{"compound": "C10Br8N2", "space_group": "P21/c", "method": "r2SCAN+D3(BJ)", "average distance from the Br site to its first coordination shell [Å]": 1.945}
{"compound": "Ag3 F7 Sn1", "space_group": "R3m, no. 160", "method": "PET-MAD-S 1.6 (machine-learned potential)", "remark": "without LO-TO splitting", "maximum zone-center phonon frequency (no LO-TO splitting) [cm^-1]": 514}
{"compound": "Pt3 Si3 Ti2 Zr1", "space_group": "P3m1, no. 156", "method": "HLE16", "calculated direct gap Eg,dir [eV]": 1.240}
{"compound": "Co3 Ni4 Pd1", "space_group": "P2/m, no. 10", "method": "PET-OMat-S (machine-learned potential)", "incompressibility [GPa]": 183}
{"compound": "Ca2 In4 La1 Si4 Y1", "space_group": "C2/m, no. 12", "method": "hybrid DFT (HSE06)", "average DOS within approximately ±0.4 eV of the Fermi level [states/eV per atom]": 0.313}
{"compound": "Zr2WRu3Si3", "space_group": "Amm2", "system": "-3% biaxial strain in the (001) plane", "method": "MACE-MPA-0 (machine-learned potential)", "volume [Å³/atom]": 14.8}
{"compound": "Ag4 Cu1 In1", "space_group": "F-43m, no. 216", "method": "PBEsol+SOC", "average DOS within approximately ±0.2 eV of the Fermi level [states/eV per atom]": 0.338}
{"compound": "Ag2 As2 Cu1 Fr3", "space_group": "C2/m, no. 12", "method": "r2SCAN+D4+SOC", "calculated band gap Eg [eV]": 1.48}